We ran r2SCAN+U on TbCrTeO6 (P-31c) and found that its bulk modulus is 164 GPa.
When the (1 0 2) facet of AgBaFS (P4/nmm) is calculated with r2SCAN+rVV10, the specific surface energy is 0.62 J/m^2.